DFT results

Q: What does BEEF-vdW give for Ca3Zn (space group P-6m2)?
A: The calculated band gap is 0.00 eV.

Task: estimate the r2SCAN result for CaLa<sub>2</sub>Cu intermetallic (space group R-3m).
Answer: density of states within about 0.2 eV of the Fermi level 1.335 states/eV per atom and mean Fermi velocity 2.122 10⁵ m/s